Computed values

## the gas-phase dissociation ZnCl(OtBu)⁺ → Zn(OtBu)⁺ + Cl
ωB97M-V//ωB97X-D3(BJ) results
remark: not checked against measurements
dissociation energy at 0 K: 3.30 eV